Calculated properties

DFT-PBEsol run on RbTlS [C2/m], (1 1 0) surface plane, slab thickness = 16.8 Å finished: mean distance to the nearest neighbour = 2.904 Å, distance between the film's outermost nuclei = 16.06 Å, shortest distance between two atoms = 2.658 Å
DFT-r2SCAN run on Al2Ge2O7 [P21/c], (010) surface, 4.8 Å film finished: mean distance to the nearest neighbour = 1.774 Å, distance between the film's outermost nuclei = 3.854 Å, shortest distance between two atoms = 1.745 Å
DFT-r2SCAN run on Ta2AlC [R3m], (11-20) surface plane, slab thickness = 9.2 Å finished: mean distance to the nearest neighbour = 2.275 Å, distance between the film's outermost nuclei = 7.622 Å, shortest distance between two atoms = 2.045 Å
DFT-r2SCAN run on VCr3 [Cmcm], (0 0 1) surface plane, slab thickness = 8.1 Å finished: mean distance to the nearest neighbour = 2.401 Å, distance between the film's outermost nuclei = 6.077 Å, shortest distance between two atoms = 2.371 Å